According to r2SCAN+SOC, a neutral Zn vacancy (site 2 of 2) in Sr2AuZn3 (space group Fmmm) (36-atom cell) has a density of states within about 0.4 eV of the Fermi level of 0.585 states/eV per atom.